Relaxed structures from a DFT study of Y substituting for Hf at the (110) twin boundary in monoclinic HfO2

They can include metastable forms and reference structures, such as a clean host or a free molecule. Learned potentials proposed many of the starting structures, and made any amorphous part.

A periodic cell (Hf107O216Y, charge -1), relaxed in r2SCAN:
324
Lattice="9.7484 7.2311 0 -6.1364 7.2311 0 0 0 32.7046" pbc="T T T"
Hf -3.903 6.662 0.078
Hf 1.387 6.664 0.078
Hf 6.689 6.659 0.074
O 1.185 1.113 0.326
O 0.342 8.349 0.326
O 5.644 8.344 0.321
O -0.112 6.234 1.689
O 5.194 6.232 1.7
O -2.763 6.29 1.732
O 2.541 6.288 1.722
O 7.827 6.286 1.73
O 4.35 13.46 1.7
Hf -0.417 0.766 1.815
Hf -1.263 7.999 1.821
Hf 4.043 8.001 1.808
O 2.35 3.194 1.874
O 1.513 10.426 1.874
O 6.811 10.412 1.869
O -0.262 2.844 2.027
Hf -1.368 4.563 2.04
Hf 3.924 4.563 2.042
O -1.102 10.083 2.031
O 4.203 10.088 2.025
Hf 3.083 11.796 2.042
O 1.189 1.022 3.194
O 0.342 8.258 3.199
O 5.649 8.257 3.211
Hf -3.971 6.506 3.447
Hf 1.337 6.51 3.442
Hf 6.617 6.499 3.444
Hf 1.292 3.029 3.615
O -2.286 7.815 3.635
O 3.041 7.832 3.612
O 8.318 7.785 3.64
Hf 0.451 10.261 3.61
Hf 5.748 10.267 3.605
O -2.568 4.733 3.812
O 2.748 4.741 3.829
O 0.073 4.755 3.773
O 5.37 4.763 3.786
O 1.899 11.98 3.829
O 4.522 11.993 3.789
O -0.097 2.508 5.23
O 2.557 2.62 5.268
O -0.931 9.797 5.265
O 4.367 9.804 5.289
O 7.005 9.845 5.264
O 1.716 9.86 5.256
O -3.928 6.891 5.437
O 1.466 6.902 5.372
O 6.698 6.862 5.441
Hf -1.305 4.32 5.512
Hf 3.997 4.326 5.521
Hf 3.149 11.56 5.516
Hf -2.195 8.116 5.685
Hf 3.103 8.121 5.668
Hf 8.396 8.118 5.67
O -1.322 6.323 5.865
O 4.059 6.341 5.939
O 3.198 13.569 5.946
O 0.381 4.463 6.705
O 5.713 4.573 6.756
O 4.87 11.81 6.759
Hf 1.348 2.768 7.031
Hf 0.504 10.007 7.035
Hf 5.8 10.021 7.035
Hf -4.85 6.582 7.227
Hf 5.75 6.583 7.225
O -2.241 4.032 7.315
O 3.06 4.039 7.314
Y 0.46 6.562 7.256
O 2.222 11.279 7.308
O 0.064 1.119 7.432
O 4.551 8.345 7.434
O -0.845 8.437 7.442
O -3.432 8.276 7.479
O 7.182 8.305 7.468
O 1.941 8.38 7.482
O -3.594 6.144 8.893
O 4.392 6.105 8.927
O 7.02 6.159 8.888
O 3.521 13.339 8.931
O -0.972 6.107 9.039
O 1.788 6.154 9.012
O 1.376 3.2 9.055
Hf -2.146 7.878 9.128
Hf 3.153 7.873 9.134
Hf 8.445 7.874 9.123
O 0.528 10.443 9.052
O 5.821 10.423 9.055
Hf -2.205 4.433 9.329
Hf 3.095 4.445 9.33
Hf 2.253 11.666 9.315
O -1.268 2.648 9.603
O -2.123 9.879 9.633
O 3.186 9.888 9.609
O 0.383 0.879 10.427
O -0.447 8.127 10.436
O 4.84 8.114 10.437
Hf -4.797 6.337 10.675
Hf 0.503 6.341 10.702
Hf 5.798 6.335 10.671
Hf 0.455 2.895 10.843
Hf -0.395 10.129 10.839
Hf 4.899 10.13 10.842
O -3.117 7.606 10.911
O 7.481 7.607 10.905
O 2.176 7.661 10.931
O -3.405 4.61 11.099
O -0.744 4.641 11.101
O 1.888 4.593 11.121
O 4.537 4.672 11.074
O 1.05 11.849 11.094
O 3.697 11.897 11.072
O 1.7 2.471 12.534
O 0.857 9.728 12.534
O 6.157 9.716 12.526
O -0.927 2.462 12.577
O -1.769 9.706 12.576
O 3.529 9.712 12.578
Hf -2.139 4.197 12.743
Hf 3.15 4.198 12.748
O -4.704 6.647 12.714
O 0.598 6.652 12.731
O 5.887 6.651 12.71
Hf 2.306 11.434 12.743
Hf -3.014 7.957 12.902
Hf 2.285 7.967 12.912
Hf 7.577 7.958 12.901
O -2.022 6.209 13.127
O 3.271 6.213 13.13
O 2.429 13.443 13.128
Hf 0.521 2.664 14.316
O -0.592 4.379 14.328
O 4.704 4.384 14.33
Hf -0.32 9.902 14.317
Hf 4.977 9.902 14.315
O 3.861 11.614 14.327
O -3.204 4.047 14.477
O 2.089 4.045 14.477
Hf -0.429 6.464 14.541
Hf 4.868 6.465 14.532
O 1.248 11.284 14.479
Hf 4.027 13.694 14.536
O -4.218 8.168 14.618
O -1.581 8.228 14.649
O 1.076 8.182 14.625
O 6.373 8.173 14.614
O -0.739 0.994 14.652
O 3.718 8.23 14.652
O -2.034 6.118 16.018
O 3.261 6.118 16.015
O 2.42 13.35 16.018
Hf -3.078 7.804 16.274
Hf 2.219 7.803 16.277
Hf 7.512 7.803 16.273
O 1.028 2.75 16.375
Hf -2.635 4.177 16.423
Hf 2.66 4.178 16.423
O -4.721 6.398 16.355
O 0.575 6.398 16.356
O 5.868 6.401 16.354
O 0.183 9.991 16.376
O 5.481 9.984 16.374
Hf 1.818 11.41 16.424
O -1.586 2.495 16.713
O -2.427 9.726 16.713
O 2.867 9.727 16.714
O -3.776 4.557 18.088
O -1.142 4.616 18.073
O 1.518 4.557 18.087
O 4.153 4.617 18.073
O 0.677 11.791 18.089
O 3.312 11.848 18.074
Hf 0.013 2.853 18.177
O -3.584 7.643 18.24
O 1.71 7.643 18.241
O 7.006 7.643 18.239
Hf -0.829 10.085 18.178
Hf 4.466 10.084 18.177
Hf -5.176 6.286 18.4
Hf 0.119 6.286 18.401
Hf 5.414 6.287 18.399
O -0.122 0.78 18.454
O -0.964 8.012 18.452
O 4.33 8.011 18.451
O -1.596 2.598 19.591
O -2.438 9.829 19.592
O 2.858 9.829 19.592
Hf -2.576 4.348 19.803
Hf 2.719 4.349 19.803
Hf 1.878 11.58 19.803
O 1.02 3.055 20.01
Hf -2.545 7.818 19.969
Hf 2.75 7.819 19.969
Hf 8.044 7.818 19.969
O 0.179 10.286 20.01
O 5.474 10.285 20.009
O -3.997 6.098 20.197
O -1.334 6.082 20.16
O 1.298 6.098 20.197
O 3.96 6.083 20.16
O 6.593 6.099 20.197
O 3.119 13.314 20.161
O -3.814 8.232 21.619
O 1.481 8.232 21.619
O 6.776 8.233 21.619
O -0.322 1.048 21.654
O -1.164 8.279 21.654
O 4.131 8.279 21.654
O -2.669 3.986 21.807
O 2.625 3.986 21.807
O 1.784 11.217 21.808
Hf -5.255 6.513 21.867
Hf 0.039 6.514 21.867
Hf 5.334 6.514 21.866
Hf 0.934 2.724 22.031
Hf 0.092 9.956 22.031
Hf 5.387 9.956 22.031
O -0.016 4.503 22.297
O 5.279 4.503 22.297
O 4.438 11.734 22.297
O -1.68 6.266 23.115
O 3.615 6.266 23.115
O 2.774 13.497 23.115
Hf -2.61 8.052 23.387
Hf 2.685 8.052 23.387
Hf 7.98 8.052 23.387
Hf -1.715 4.259 23.582
Hf 3.58 4.26 23.581
Hf 2.739 11.491 23.582
O -4.33 6.816 23.656
O 0.965 6.816 23.656
O 6.26 6.816 23.656
O -0.502 2.493 23.779
O 2.147 2.538 23.823
O -1.344 9.724 23.779
O 3.951 9.724 23.779
O 1.305 9.769 23.823
O 6.6 9.769 23.824
O -2.987 4.695 25.229
O 2.307 4.696 25.229
O 1.466 11.927 25.229
O -0.338 4.739 25.272
O 4.956 4.739 25.272
O 4.115 11.97 25.271
O -2.647 7.649 25.397
O 2.647 7.648 25.397
O 7.942 7.649 25.397
Hf 0.874 2.973 25.474
Hf 0.033 10.204 25.474
Hf 5.328 10.204 25.474
Hf -4.367 6.411 25.669
Hf 0.928 6.411 25.669
Hf 6.222 6.411 25.669
O 0.838 0.967 25.935
O -0.003 8.198 25.936
O 5.292 8.198 25.936
O -0.825 2.73 26.753
O -1.667 9.961 26.754
O 3.628 9.961 26.754
Hf -1.775 4.508 27.025
Hf 3.52 4.508 27.025
Hf 2.679 11.739 27.024
O 1.828 3.247 27.245
Hf -1.721 7.95 27.19
Hf 3.574 7.95 27.19
Hf 8.868 7.95 27.189
O 0.987 10.478 27.245
O 6.282 10.478 27.245
O -3.162 6.232 27.434
O -0.518 6.184 27.398
O 2.132 6.232 27.434
O 4.776 6.185 27.397
O 7.427 6.232 27.434
O 3.936 13.416 27.397
O 0.494 1.15 28.889
O -2.979 8.365 28.857
O -0.347 8.38 28.89
O 2.316 8.366 28.857
O 4.948 8.381 28.89
O 7.61 8.366 28.856
O -1.861 4.178 29.043
O 3.433 4.179 29.043
O 2.592 11.411 29.042
Hf -4.431 6.645 29.087
Hf 0.863 6.646 29.088
Hf 6.157 6.645 29.087
Hf 1.734 2.884 29.252
Hf 0.892 10.116 29.252
Hf 6.188 10.115 29.252
O 0.755 4.635 29.459
O 6.049 4.635 29.457
O 5.208 11.866 29.458
O -0.72 6.452 30.601
O 4.575 6.452 30.601
O 3.733 13.683 30.597
Hf -1.802 8.178 30.66
Hf 3.492 8.178 30.659
Hf 8.788 8.177 30.656
O -3.394 6.822 30.815
O 1.9 6.822 30.816
O 7.197 6.82 30.812
Hf -0.852 4.379 30.879
Hf 4.443 4.378 30.879
Hf 3.601 11.611 30.878
O 0.302 2.615 30.976
O 2.936 2.675 30.963
O -0.54 9.847 30.975
O 4.755 9.848 30.976
O 2.095 9.909 30.962
O 7.39 9.905 30.964
O 0.751 4.736 32.334
O 6.045 4.736 32.334
O 5.202 11.97 32.333
Hf 1.797 3.053 32.633
Hf 0.956 10.284 32.631
Hf 6.249 10.287 32.63
O -1.865 4.474 32.679
O 3.436 4.466 32.682
O -2.264 8.07 32.701
O 3.028 8.077 32.7
O 8.331 8.061 32.698
O 2.592 11.705 32.682

A periodic cell (Hf107O216Y, charge -1), relaxed in r2SCAN:
324
Lattice="9.7484 7.2311 0 -6.1364 7.2311 0 0 0 32.7046" pbc="T T T"
O -2.268 8.071 -0.003
O 3.028 8.071 -0.003
O 8.324 8.068 -0.001
Hf -3.91 6.661 0.073
Hf 1.388 6.661 0.075
Hf 6.683 6.662 0.076
O 1.183 1.115 0.335
O 0.342 8.346 0.331
O 5.636 8.346 0.331
O -0.108 6.234 1.7
O 5.186 6.236 1.697
O -2.765 6.28 1.723
O 2.529 6.293 1.73
O 7.822 6.289 1.734
O 4.341 13.462 1.698
Hf -0.422 0.766 1.819
Hf -1.261 7.998 1.811
Hf 4.032 7.999 1.815
O 2.354 3.191 1.873
O 1.511 10.419 1.874
O 6.806 10.414 1.872
O -0.263 2.845 2.031
Hf -1.369 4.561 2.036
Hf 3.926 4.567 2.037
O -1.103 10.081 2.032
O 4.192 10.077 2.033
Hf 3.082 11.791 2.039
O 1.178 1.018 3.219
O 0.335 8.253 3.222
O 5.632 8.25 3.221
Hf -3.975 6.495 3.438
Hf 1.325 6.504 3.448
Hf 6.619 6.503 3.449
Hf 1.295 3.033 3.604
O -2.285 7.806 3.621
O 3.016 7.811 3.638
O 8.311 7.807 3.642
Hf 0.447 10.266 3.608
Hf 5.751 10.259 3.609
O -2.549 4.735 3.818
O 0.078 4.758 3.776
O 2.745 4.761 3.818
O 5.373 4.771 3.775
O 1.901 11.978 3.826
O 4.528 11.983 3.775
O 2.559 2.638 5.23
O -0.09 2.559 5.277
O -0.946 9.821 5.25
O 4.362 9.796 5.28
O 7.009 9.844 5.257
O 1.715 9.852 5.252
O -3.868 6.803 5.419
O 1.425 6.858 5.439
O 6.711 6.857 5.446
Hf -1.295 4.332 5.513
Hf 3.991 4.336 5.509
Hf 3.16 11.563 5.51
Hf -2.193 8.12 5.65
Hf 3.107 8.125 5.676
Hf 8.396 8.126 5.68
O -1.246 6.335 5.918
O 4.061 6.351 5.927
O 3.217 13.578 5.917
O 0.434 4.583 6.717
O 5.715 4.582 6.747
O 4.873 11.805 6.741
Hf 1.351 2.785 7.021
Hf 0.515 10.029 7.022
Hf 5.806 10.027 7.037
Hf -4.843 6.588 7.217
Hf 0.456 6.584 7.223
Hf 5.75 6.588 7.228
O -2.217 4.017 7.3
O 3.071 4.029 7.297
O -3.478 8.308 7.34
O -0.718 8.355 7.313
O 2.238 11.269 7.297
O 0.054 1.126 7.425
O 4.537 8.354 7.421
O 1.904 8.318 7.458
O 7.175 8.303 7.463
O -0.844 6.024 8.91
O -3.63 6.082 8.87
O 4.383 6.112 8.92
O 1.742 6.186 8.873
O 7.013 6.157 8.883
O 3.508 13.348 8.918
O 1.386 3.192 9.037
O 0.55 10.431 9.037
O 5.836 10.415 9.043
Y -2.15 7.9 9.096
Hf 3.16 7.88 9.124
Hf 8.445 7.879 9.127
Hf -2.193 4.454 9.317
Hf 3.099 4.463 9.32
Hf 2.259 11.672 9.317
O -1.266 2.657 9.596
O 3.189 9.883 9.594
O -2.072 9.999 9.649
O 0.389 0.89 10.413
O 4.862 8.125 10.405
O -0.367 8.139 10.487
Hf -4.792 6.341 10.684
Hf 0.506 6.346 10.667
Hf 5.799 6.344 10.682
Hf 0.45 2.905 10.832
Hf -0.385 10.142 10.84
Hf 4.91 10.133 10.836
O 2.239 7.57 10.915
O 7.498 7.599 10.911
O -3.154 7.56 10.979
O -3.404 4.602 11.095
O 1.89 4.611 11.084
O -0.758 4.665 11.087
O 4.544 4.723 11.122
O 1.055 11.848 11.088
O 3.693 11.889 11.063
O 1.7 2.49 12.523
O 0.878 9.73 12.54
O 6.16 9.713 12.523
O -0.923 2.468 12.566
O -1.762 9.707 12.58
O 3.537 9.701 12.564
Hf -2.14 4.201 12.741
Hf 3.156 4.203 12.737
O -4.73 6.63 12.74
O 0.597 6.647 12.717
O 5.877 6.678 12.712
Hf 2.312 11.427 12.747
Hf -3.025 7.952 12.91
Hf 2.283 7.956 12.905
Hf 7.579 7.963 12.908
O 2.41 13.437 13.142
O -2.031 6.204 13.155
O 3.259 6.209 13.159
Hf 0.524 2.668 14.311
O -0.585 4.38 14.321
O 4.711 4.387 14.325
Hf -0.32 9.9 14.313
Hf 4.977 9.897 14.311
O 3.858 11.606 14.328
O -3.2 4.035 14.479
O 2.1 4.036 14.479
Hf -0.426 6.464 14.532
Hf 4.865 6.465 14.537
O 1.25 11.28 14.484
Hf 4.016 13.692 14.545
O -4.229 8.174 14.63
O 1.075 8.173 14.621
O 6.37 8.176 14.622
O -0.746 0.999 14.653
O -1.577 8.229 14.664
O 3.71 8.233 14.653
O -2.03 6.113 16.026
O 3.263 6.119 16.027
O 2.416 13.35 16.032
Hf -3.075 7.799 16.274
Hf 2.215 7.801 16.275
Hf 7.508 7.804 16.278
O 1.014 2.765 16.376
Hf -2.643 4.178 16.426
Hf 2.653 4.178 16.425
O -4.717 6.387 16.358
O 0.576 6.393 16.357
O 5.865 6.403 16.36
O 0.177 9.988 16.378
O 5.469 9.988 16.376
Hf 1.813 11.406 16.427
O -1.596 2.495 16.724
O -2.438 9.726 16.724
O 2.859 9.724 16.726
O -3.781 4.554 18.095
O -1.147 4.616 18.083
O 1.514 4.557 18.095
O 4.148 4.616 18.082
O 0.672 11.79 18.093
O 3.307 11.846 18.082
Hf 0.007 2.853 18.179
O -3.587 7.641 18.241
O 1.707 7.641 18.243
O 7.001 7.644 18.245
Hf -0.835 10.084 18.178
Hf 4.461 10.083 18.18
Hf -5.179 6.285 18.399
Hf 0.116 6.285 18.398
Hf 5.41 6.286 18.401
O -0.125 0.779 18.457
O -0.967 8.011 18.457
O 4.328 8.011 18.461
O -1.598 2.597 19.601
O -2.44 9.828 19.6
O 2.854 9.829 19.601
Hf -2.578 4.348 19.806
Hf 2.716 4.348 19.805
Hf 1.874 11.58 19.805
O 1.018 3.052 20.015
Hf -2.549 7.818 19.969
Hf 2.745 7.818 19.97
Hf 8.041 7.818 19.971
O 0.176 10.284 20.014
O 5.471 10.283 20.015
O -4.002 6.098 20.2
O -1.339 6.083 20.168
O 1.293 6.098 20.201
O 3.956 6.082 20.169
O 6.588 6.097 20.202
O 3.115 13.314 20.168
O -3.817 8.231 21.623
O 1.477 8.231 21.624
O 6.772 8.231 21.624
O -0.325 1.047 21.661
O -1.167 8.278 21.66
O 4.127 8.278 21.661
O -2.673 3.986 21.813
O 2.622 3.986 21.812
O 1.78 11.217 21.812
Hf -5.259 6.513 21.868
Hf 0.036 6.513 21.867
Hf 5.331 6.513 21.868
Hf 0.931 2.724 22.032
Hf 0.089 9.955 22.032
Hf 5.384 9.955 22.033
O -0.019 4.502 22.302
O 5.276 4.502 22.303
O 4.434 11.733 22.303
O -1.681 6.266 23.123
O 3.614 6.266 23.123
O 2.773 13.497 23.123
Hf -2.612 8.052 23.388
Hf 2.683 8.052 23.388
Hf 7.978 8.052 23.389
Hf -1.717 4.259 23.583
Hf 3.577 4.259 23.583
Hf 2.736 11.49 23.582
O -4.331 6.813 23.66
O 0.964 6.813 23.66
O 6.259 6.813 23.66
O -0.505 2.493 23.786
O 2.144 2.536 23.828
O -1.346 9.724 23.786
O 3.949 9.724 23.786
O 1.303 9.768 23.828
O 6.598 9.767 23.828
O -2.989 4.695 25.234
O 2.306 4.694 25.234
O 1.464 11.926 25.234
O -0.34 4.739 25.278
O 4.955 4.738 25.278
O 4.113 11.97 25.278
O -2.65 7.649 25.401
O 2.645 7.649 25.402
O 7.94 7.649 25.402
Hf 0.873 2.973 25.475
Hf 0.031 10.204 25.475
Hf 5.326 10.204 25.475
Hf -4.368 6.411 25.67
Hf 0.927 6.411 25.67
Hf 6.221 6.411 25.67
O 0.837 0.966 25.941
O -0.005 8.197 25.94
O 5.29 8.197 25.94
O -0.824 2.73 26.762
O -1.666 9.961 26.762
O 3.629 9.961 26.762
Hf -1.775 4.508 27.026
Hf 3.52 4.508 27.026
Hf 2.678 11.739 27.026
O 1.83 3.244 27.248
Hf -1.722 7.95 27.19
Hf 3.572 7.95 27.19
Hf 8.867 7.949 27.19
O 0.989 10.475 27.248
O 6.284 10.475 27.248
O -3.164 6.231 27.438
O -0.519 6.184 27.403
O 2.131 6.231 27.438
O 4.776 6.184 27.403
O 7.426 6.231 27.438
O 3.934 13.415 27.403
O 0.494 1.148 28.897
O -2.98 8.365 28.86
O -0.348 8.379 28.897
O 2.315 8.364 28.86
O 4.947 8.379 28.896
O 7.61 8.364 28.86
O -1.864 4.181 29.047
O 3.431 4.181 29.047
O 2.59 11.413 29.047
Hf -4.431 6.644 29.088
Hf 0.864 6.645 29.088
Hf 6.159 6.645 29.088
Hf 1.734 2.884 29.252
Hf 0.892 10.115 29.252
Hf 6.187 10.114 29.252
O 0.753 4.633 29.462
O 6.047 4.634 29.462
O 5.206 11.865 29.461
O -0.714 6.453 30.612
O 4.581 6.454 30.611
O 3.741 13.685 30.614
Hf -1.801 8.177 30.657
Hf 3.493 8.177 30.658
Hf 8.788 8.176 30.659
O -3.388 6.815 30.815
O 1.906 6.816 30.816
O 7.201 6.815 30.816
Hf -0.853 4.378 30.878
Hf 4.442 4.379 30.879
Hf 3.601 11.61 30.879
O 0.301 2.615 30.981
O 2.936 2.674 30.965
O -0.541 9.847 30.981
O 4.754 9.847 30.98
O 2.095 9.905 30.965
O 7.389 9.902 30.964
O 0.748 4.735 32.341
O 6.042 4.735 32.341
O 5.202 11.965 32.34
Hf 1.796 3.052 32.63
Hf 0.954 10.284 32.63
Hf 6.249 10.282 32.63
O -1.862 4.465 32.681
O 3.43 4.474 32.682
O 2.589 11.703 32.684

A periodic cell (Hf107O216Y, charge -1), relaxed in r2SCAN:
324
Lattice="9.7484 7.2311 0 -6.1364 7.2311 0 0 0 32.7046" pbc="T T T"
O -2.268 8.073 0
O 3.026 8.079 -0.002
O 8.323 8.069 -0.002
Hf -3.909 6.665 0.077
Hf 1.384 6.669 0.078
Hf 6.681 6.665 0.077
O 1.183 1.119 0.33
O 5.635 8.35 0.331
O 0.338 8.354 0.33
O -0.108 6.237 1.694
O 5.186 6.234 1.701
O -2.767 6.286 1.725
O 2.529 6.301 1.73
O 7.821 6.285 1.728
O 4.343 13.464 1.701
Hf -0.419 0.773 1.82
Hf -1.264 7.999 1.822
Hf 4.033 8.001 1.818
O 2.341 3.211 1.882
O 1.503 10.428 1.871
O 6.803 10.424 1.875
O -0.268 2.849 2.026
Hf -1.368 4.565 2.044
O 4.187 10.078 2.039
Hf 3.082 11.795 2.04
Hf 3.918 4.57 2.055
O -1.118 10.079 2.053
O 1.189 1.026 3.203
O 0.344 8.259 3.209
O 5.64 8.253 3.212
Hf -3.974 6.502 3.445
Hf 1.324 6.504 3.45
Hf 6.618 6.5 3.446
Hf 1.294 3.034 3.628
O -2.267 7.78 3.637
O 3.024 7.812 3.641
O 8.315 7.788 3.636
Hf 0.452 10.264 3.611
Hf 5.753 10.262 3.613
O -2.558 4.745 3.826
O 0.073 4.776 3.774
O 2.737 4.787 3.837
O 5.372 4.762 3.784
O 1.897 11.974 3.824
O 4.529 11.984 3.782
O -0.144 2.561 5.213
O 2.632 2.623 5.178
O -0.902 9.798 5.297
O 4.366 9.791 5.283
O 6.994 9.844 5.266
O 1.724 9.854 5.256
O -3.909 6.876 5.431
O 1.402 6.905 5.438
O 6.702 6.873 5.441
Hf -1.293 4.349 5.517
Hf 4.003 4.331 5.522
Hf 3.155 11.555 5.506
Hf -2.198 8.142 5.672
Hf 3.105 8.128 5.675
Hf 8.397 8.117 5.674
O -1.268 6.371 5.921
O 4.061 6.358 5.928
O 3.211 13.55 5.891
O 5.76 4.597 6.728
O 0.38 4.668 6.704
O 4.876 11.799 6.75
Hf 0.515 10.025 7.028
Hf 5.803 10.014 7.031
Y 1.335 2.766 7.056
Hf -4.843 6.563 7.219
Hf 0.441 6.595 7.215
Hf 5.746 6.589 7.223
O -2.225 4.021 7.309
O 3.162 4.088 7.33
O 2.247 11.249 7.311
O 0.006 1.002 7.428
O -0.761 8.37 7.437
O 4.524 8.359 7.433
O -3.373 8.206 7.471
O 1.894 8.32 7.471
O 7.157 8.305 7.473
O -3.583 6.12 8.904
O -0.926 6.102 8.932
O 4.387 6.125 8.937
O 7.024 6.15 8.882
O 1.725 6.166 8.889
O 3.533 13.308 8.947
O 0.531 10.439 9.045
Hf -2.136 7.858 9.124
Hf 3.153 7.87 9.123
Hf 8.452 7.859 9.113
O 5.831 10.422 9.053
O 1.412 3.251 9.168
Hf -2.197 4.426 9.319
Hf 3.108 4.434 9.328
Hf 2.259 11.658 9.319
O -1.258 2.639 9.587
O -2.101 9.867 9.605
O 3.185 9.875 9.608
O 0.389 0.874 10.424
O -0.437 8.111 10.424
O 4.846 8.115 10.432
Hf -4.795 6.327 10.673
Hf 0.512 6.326 10.675
Hf 5.801 6.336 10.671
Hf -0.391 10.12 10.832
Hf 4.906 10.123 10.841
Hf 0.45 2.896 10.858
O -3.103 7.593 10.905
O 2.196 7.606 10.909
O 7.484 7.597 10.909
O -3.403 4.6 11.1
O -0.761 4.657 11.071
O 4.546 4.659 11.066
O 1.053 11.842 11.093
O 3.701 11.883 11.08
O 1.896 4.665 11.154
O 1.706 2.479 12.529
O 0.864 9.717 12.522
O 6.155 9.71 12.527
O -0.936 2.467 12.586
O -1.764 9.7 12.567
O 3.528 9.697 12.571
Hf -2.144 4.198 12.744
Hf 3.155 4.205 12.746
O -4.704 6.652 12.711
O 0.58 6.673 12.71
O 5.881 6.653 12.71
Hf 2.312 11.427 12.739
Hf -3.012 7.958 12.898
Hf 2.282 7.96 12.901
Hf 7.576 7.954 12.901
O -2.03 6.208 13.134
O 3.268 6.214 13.144
O 2.426 13.438 13.132
Hf 0.523 2.666 14.318
O -0.575 4.387 14.31
O 4.72 4.386 14.316
Hf -0.317 9.898 14.309
Hf 4.977 9.896 14.313
O 3.874 11.613 14.31
O -3.195 4.036 14.479
O 2.102 4.034 14.481
Hf -0.426 6.466 14.531
Hf 4.87 6.465 14.536
O 1.261 11.265 14.477
Hf 4.029 13.692 14.532
O -4.216 8.169 14.617
O -1.581 8.229 14.648
O 1.079 8.175 14.62
O 6.374 8.168 14.619
O -0.736 0.992 14.653
O 3.717 8.231 14.655
O -2.03 6.114 16.015
O 3.266 6.114 16.019
O 2.423 13.342 16.015
Hf -3.076 7.798 16.272
Hf 2.22 7.799 16.274
Hf 7.517 7.797 16.274
O 1.019 2.756 16.375
Hf -2.642 4.177 16.428
Hf 2.655 4.176 16.428
O -4.718 6.392 16.352
O 0.577 6.395 16.352
O 5.873 6.393 16.355
O 0.174 9.991 16.372
O 5.471 9.99 16.374
Hf 1.81 11.406 16.427
O -1.593 2.494 16.713
O -2.435 9.724 16.717
O 2.859 9.725 16.718
O -3.783 4.556 18.092
O -1.148 4.616 18.075
O 1.512 4.556 18.091
O 4.148 4.615 18.076
O 0.671 11.787 18.092
O 3.306 11.847 18.076
Hf 0.006 2.852 18.178
O -3.586 7.639 18.238
O 1.708 7.64 18.239
O 7.004 7.64 18.239
Hf -0.835 10.083 18.178
Hf 4.46 10.083 18.178
O -0.126 0.779 18.449
Hf -5.179 6.285 18.398
Hf 0.116 6.285 18.398
Hf 5.411 6.285 18.399
O -0.967 8.01 18.451
O 4.328 8.01 18.451
O -1.6 2.597 19.593
O -2.442 9.827 19.593
O 2.853 9.828 19.594
Hf -2.58 4.348 19.805
Hf 2.715 4.348 19.805
Hf 1.874 11.579 19.805
O 1.016 3.053 20.011
Hf -2.55 7.817 19.969
Hf 2.745 7.817 19.969
Hf 8.04 7.817 19.97
O 0.175 10.284 20.012
O 5.47 10.284 20.012
O -4.001 6.098 20.197
O -1.339 6.082 20.162
O 1.293 6.098 20.197
O 3.956 6.082 20.162
O 6.589 6.098 20.198
O 3.115 13.314 20.162
O -3.818 8.232 21.62
O 1.477 8.231 21.62
O 6.772 8.232 21.62
O -0.326 1.048 21.655
O -1.167 8.279 21.655
O 4.128 8.278 21.655
O -2.673 3.986 21.809
O 2.622 3.986 21.809
O 1.78 11.217 21.809
Hf -5.259 6.514 21.868
Hf 0.036 6.513 21.867
Hf 5.331 6.513 21.868
Hf 0.93 2.724 22.033
Hf 0.089 9.955 22.032
Hf 5.384 9.955 22.033
O -0.019 4.503 22.298
O 5.276 4.502 22.299
O 4.435 11.734 22.298
O -1.683 6.266 23.117
O 3.612 6.266 23.117
O 2.771 13.497 23.116
Hf -2.613 8.052 23.388
Hf 2.682 8.052 23.388
Hf 7.977 8.053 23.388
Hf -1.717 4.259 23.583
Hf 3.577 4.26 23.583
Hf 2.736 11.491 23.582
O -4.333 6.816 23.657
O 0.962 6.816 23.657
O 6.257 6.816 23.657
O -0.504 2.493 23.781
O 2.144 2.538 23.825
O -1.346 9.724 23.78
O 3.949 9.725 23.78
O 1.303 9.769 23.825
O 6.598 9.769 23.825
O -2.989 4.696 25.231
O 2.306 4.696 25.231
O 1.464 11.928 25.23
O -0.34 4.74 25.273
O 4.954 4.74 25.273
O 4.113 11.971 25.273
O -2.649 7.65 25.399
O 2.645 7.649 25.398
O 7.941 7.649 25.399
Hf 0.873 2.974 25.477
Hf 0.031 10.205 25.475
Hf 5.326 10.205 25.476
Hf -4.369 6.413 25.67
Hf 0.926 6.412 25.67
Hf 6.221 6.412 25.67
O 0.837 0.968 25.937
O -0.005 8.199 25.937
O 5.29 8.199 25.937
O -0.826 2.731 26.756
O -1.668 9.962 26.756
O 3.627 9.962 26.756
Hf -1.776 4.51 27.026
Hf 3.519 4.509 27.028
Hf 2.678 11.741 27.025
O 1.828 3.247 27.248
Hf -1.722 7.952 27.192
Hf 3.573 7.951 27.191
Hf 8.868 7.951 27.191
O 0.987 10.479 27.245
O 6.282 10.478 27.246
O -3.163 6.234 27.436
O -0.519 6.186 27.399
O 2.131 6.233 27.435
O 4.776 6.186 27.399
O 7.426 6.233 27.435
O 3.935 13.417 27.399
O 0.494 1.151 28.893
O -2.979 8.367 28.86
O -0.347 8.382 28.891
O 2.316 8.367 28.858
O 4.948 8.381 28.892
O 7.611 8.366 28.859
O -1.863 4.182 29.045
O 3.432 4.182 29.046
O 2.591 11.415 29.043
Hf -4.431 6.648 29.09
Hf 0.863 6.648 29.089
Hf 6.158 6.646 29.089
Hf 1.734 2.886 29.256
Hf 0.891 10.118 29.251
Hf 6.188 10.116 29.253
O 0.754 4.637 29.459
O 6.047 4.636 29.46
O 5.208 11.867 29.459
O -0.717 6.456 30.606
O 4.578 6.455 30.609
O 3.737 13.686 30.606
Hf -1.803 8.18 30.663
Hf 3.493 8.18 30.66
Hf 8.788 8.18 30.661
O -3.392 6.821 30.816
O 1.902 6.824 30.817
O 7.198 6.821 30.816
Hf -0.851 4.381 30.881
Hf 4.442 4.381 30.884
Hf 3.603 11.612 30.878
O 0.302 2.619 30.979
O 2.936 2.679 30.968
O -0.539 9.85 30.976
O 4.757 9.849 30.976
O 2.097 9.909 30.959
O 7.391 9.906 30.963
O 0.752 4.742 32.334
O 6.047 4.738 32.335
O 5.205 11.969 32.336
Hf 1.796 3.059 32.639
Hf 0.958 10.287 32.627
Hf 6.252 10.287 32.632
O -1.859 4.469 32.682
O 3.437 4.47 32.69
O 2.596 11.7 32.682
